Computed values

F-decorated Σ9 (114)[11̄0] symmetric tilt grain boundary in fcc Rh, on Rh sites, solute coverage 0.82 atoms/nm²
functional: r²SCAN
nearest-neighbour F–Rh spacing (minimum): 2.15 Å
QTAIM (Bader) atomic charge of the F solute: -0.68 e
grain boundary expansion relative to the clean boundary, measured along the boundary normal: -0.02 Å